amorphous InGaZnO4 (cooled at 270 K/ps), In atom (bonded to 6 O; 3.59 Å from the defect) at an O vacancy holding two H (charge 0; as two H on metals; the missing O was bonded to 2 In, 1 Ga and 1 Zn; nearest metals Ga at 1.8 Å, In at 2.2 Å, In at 2.3 Å, Zn at 2.3 Å and In at 3.6 Å) | r2SCAN (remark: not checked against measurements; a learned potential made the glass; with the core hole its sign may differ) | initial-state contribution to the In 1s binding energy shift from the average over In atoms in the defect-free film -0.10 eV | initial-state In 1s core-level shift (CLS) from the same atom's binding energy in the pristine structure 0.08 eV